Computed values

According to r²SCAN, Tl3SeI [P6_3/mmc, hexagonal] has a lattice constant a of 7.517 Å and a lattice constant c of 7.734 Å.
According to r²SCAN, Bi on the S site (Bi_S) in Sr2Fe3O3S2 [Pbam, orthorhombic] (1 out of 8) has a lattice constant a of 7.518 Å, a lattice constant b of 10.31 Å, a lattice constant c of 3.959 Å, a mean distance from the doped site to its 4 nearest neighbours of 2.784 Å and a change in volume per atom of 2.920 %.
According to r²SCAN, Ga on the Si site (Ga_Si) in Ta2Co3Si [P6_3/mmc, hexagonal] (1 out of 6) has a lattice constant a of 4.810 Å, a lattice constant c of 7.522 Å, a mean distance from the doped site to its 6 nearest neighbours of 2.407 Å and a change in volume per atom of 0.567 %.
According to r²SCAN, In on the vanadium site (In_V) in TaVO5 [Pnma, orthorhombic] (1 out of 4) has a lattice constant a of 12.04 Å, a lattice constant b of 5.586 Å, a lattice constant c of 7.075 Å, a mean distance from the doped site to its 4 nearest neighbours of 2.008 Å and a change in volume per atom of 3.327 %.
According to HSE06, Ga4BP5 [R3m, rhombohedral] has a lattice constant a of 3.740 Å, a lattice constant c of 46.11 Å, a density of 3.965 g/cm³, a mean distance to the nearest neighbour of 2.240 Å and a shortest distance between two atoms of 1.958 Å.
At the r²SCAN level, Co substituting for Ni (site 1 of 3) in MnFe5Ni6 [P4/mmm] (8.33% Co) shows a lattice constant a of 2.577 Å, a lattice constant c of 20.57 Å, a mean distance from the doped site to its 12 nearest neighbours of 2.506 Å and a change in volume per atom of 0.340 %.
At the r²SCAN level, Ag2AuVS4 [I-42m] shows a lattice constant a of 5.602 Å and a lattice constant c of 11.16 Å.
According to r²SCAN, In on the Ti site (In_Ti) in TiMo2Si2C5 [R3m, rhombohedral] (1 out of 4) has a lattice constant a of 3.166 Å, a lattice constant c of 41.25 Å, a mean distance from the doped site to its 4 nearest neighbours of 2.168 Å and a change in volume per atom of 1.160 %.
According to r²SCAN, Y6Al2N [Fm-3m, cubic] has a lattice constant a of 9.604 Å, a density of 4.510 g/cm³, a mean distance to the nearest neighbour of 2.583 Å and a shortest distance between two atoms of 2.350 Å.
At the r²SCAN level, InAu2Sb [R-3m, rhombohedral] shows a lattice constant a of 4.183 Å, a lattice constant c of 18.11 Å, a density of 11.45 g/cm³, a mean distance to the nearest neighbour of 2.846 Å and a shortest distance between two atoms of 2.845 Å.
At the HSE06 level, Cd2Hg2ZnS5 [I-4m2, tetragonal] shows a lattice constant a of 4.095 Å, a lattice constant c of 29.18 Å, a density of 5.780 g/cm³, a mean distance to the nearest neighbour of 2.497 Å and a shortest distance between two atoms of 2.388 Å.
At the rVV10 level, As on the S site (As_S) (site 2 of 4) in In3Ga5Se4S4 [P1, triclinic] (1 out of 8) shows a lattice constant a of 3.886 Å, a lattice constant b of 6.754 Å, a lattice constant c of 16.25 Å, a mean distance from the doped site to its 3 nearest neighbours of 2.520 Å and a change in volume per atom of 0.004 %.
According to r²SCAN, Cu on the Co site (Cu_Co) in Co2HfSi2 [I4/mmm, tetragonal] (1 out of 10) has a lattice constant a of 3.707 Å, a lattice constant c of 9.584 Å, a mean distance from the doped site to its 4 nearest neighbours of 2.277 Å and a change in volume per atom of 0.787 %.
According to rev-vdW-DF2, 2H graphite (carbon) has a lattice constant a of 2.466 Å and a lattice constant c of 6.615 Å. In experiments on it, a = 2.46, c = 6.708 Å (2H graphite).
According to r2SCAN+D3(BJ), nickel monotelluride (NiTe) [R3m, rhombohedral] has a lattice constant a of 3.809 Å, a lattice constant c of 19.77 Å, a density of 7.475 g/cm³, a mean distance to the nearest neighbour of 2.461 Å and a mean spacing of the layers of 6.589 Å. In the lab, NiTe (NiAs type, P63/mmc) shows a density of 8.37 g/cm³ (X-ray density, X-ray powder diffraction).
According to r2SCAN+D3(BJ), As on the Se site (As_Se) in HfZr2S4Se2 [P-3m1, trigonal] (1 out of 8) has a lattice constant a of 3.687 Å, a lattice constant c of 17.82 Å, a mean distance from the doped site to its 3 nearest neighbours of 2.709 Å and a change in volume per atom of -0.923 %.
At the r2SCAN+D3(BJ) level, Li substituting for In in InSiTe3 [P-31m] (1 in 6) shows a lattice constant a of 7.037 Å, a lattice constant c of 7.149 Å, a mean distance from the doped site to its 6 nearest neighbours of 3.005 Å and a change in volume per atom of -2.235 %.
At the r²SCAN level, Cd on the Pd site (Cd_Pd) in BaCa3Pd [Pm-3m, cubic] (1 out of 8) shows a lattice constant a of 5.838 Å, a mean distance from the doped site to its 6 nearest neighbours of 3.069 Å and a change in volume per atom of 2.201 %.
According to r²SCAN, PdAsO4 [I4_1md, tetragonal] has a lattice constant a of 6.506 Å, a lattice constant c of 5.964 Å, a density of 6.456 g/cm³, a mean distance to the nearest neighbour of 1.849 Å and a shortest distance between two atoms of 1.804 Å.
At the r²SCAN level, θ-tantalum(III) nitride shows a lattice constant a of 2.936 Å, a lattice constant c of 2.885 Å, a density of 15.03 g/cm³, a mean distance to the nearest neighbour of 2.226 Å and a mean distance from Ta to its 6 nearest neighbours of 2.226 Å. As measured, it has a = 2.925, c = 2.876 Å (δ, WC type, N-deficient, TaN0.80-TaN0.90). As measured, TaN (phase not stated) has a density of 14.1 g/cm³ (X-ray density).
According to r²SCAN, Hg on the Tl site (Hg_Tl) in Na2TlInS4 [P2/m, monoclinic] (1 out of 4) has a lattice constant a of 6.772 Å, a lattice constant b of 3.829 Å, a lattice constant c of 7.045 Å, a mean distance from the doped site to its 6 nearest neighbours of 2.701 Å and a change in volume per atom of -0.189 %.
At the r²SCAN level, Ga substituting for Al in V2Ir3Al [P4/mmm] (1 in 4) shows a lattice constant a of 2.798 Å, a lattice constant c of 10.44 Å, a mean distance from the doped site to its 12 nearest neighbours of 2.670 Å and a change in volume per atom of 0.230 %.
According to r²SCAN, Hf4ZrRh [P4/mmm, tetragonal] has a lattice constant a of 3.225 Å and a lattice constant c of 11.89 Å.
According to r²SCAN, Sb on the Se site (Sb_Se) in Cu3NbSeTe3 [R3m, rhombohedral] (1 out of 4) has a lattice constant a of 8.306 Å, a lattice constant c of 10.34 Å, a mean distance from the doped site to its 4 nearest neighbours of 2.611 Å and a change in volume per atom of 0.730 %.